formula & system & theory & remark & adsorbate-induced vacuum level shift relative to the adsorbate-free surface [eV] \\
\hline
amorphous SiO2 with 4.1 OH per nm² & adsorbed product of the step O-H* + SiMe2(NMe2)2 → O-SiMe(NMe2)2* + CH4, coverage 0.69 per nm² & r2SCAN on r2SCAN+rVV10 geometries & one small patch, and a learned potential made the glass; the surface is metastable, as it has a lower form; the product may have lower forms & -0.43 \\
(0001)-oriented α-Al2O3 with its surface hydroxylated to 15.3 bridging OH per nm² & intact adsorbed acetic acid, coverage 0.73 per nm² & r2SCAN on r2SCAN+rVV10 geometries & - & 0.00 \\